Ag2O4PRb in I-42m, #121 by DFT (r2SCAN) → formation enthalpy -1.6 eV per atom